Calculated properties

monoclinic HfO₂, interstitial B atom (Bᵢ), charge -2, spin 1/2, about C1 symmetry, nucleus: Hf with 7 O at 2.05 to 2.24 Å, 4.72 Å from the atom with the most spin | r2SCAN on HSE06 geometries (remark: this charge is never the stable one) | net spin on the atom (in its Voronoi cell) 0.009 electrons
sinoite (N₂OSi₂), substitutional Sn impurity at the Si site (SnSi), charge -1, spin 1/2, about C1 symmetry, nucleus: Si with 1 O at 1.61 Å and 3 N at 1.66 to 1.75 Å, 3.07 Å from the atom with the most spin | r2SCAN on HSE06 geometries (remark: this charge is never the stable one) | net spin on the atom (in its Voronoi cell) 0.009 electrons
Si, Zn on a lattice site adjacent to Ge on a lattice site (ZnSi–GeSi), charge 0, spin 1, about Cs symmetry, nucleus: Si with 3 Si at 2.33 to 2.35 Å and 1 Zn at 2.44 Å, 3.92 Å from the atom with the most spin, mean of 2 alike | PBEsol on HSE06 geometries (remark: the ground state is unsure) | net spin on the atom (in its Voronoi cell) 0.157 electrons
alpha-quartz SiO2 (P3221), Pt on Si's site, charge +1, spin 1/2, about C2 symmetry, nucleus: Si with 4 O at 1.60 to 1.62 Å, 5.63 Å from the atom with the most spin, mean of 2 alike | HSE (remark: the ground state is unsure) | net spin on the atom (in its Voronoi cell) 0.000 electrons